formula	symmetry	case	functional	average distance from Pt to its 10 nearest neighbors [Å]	average distance from Pd to its 10 nearest neighbors [Å]
monoclinic PdPtNi2Ge4	Pm	1:1 superlattice	GGA-PBE	2.726	2.731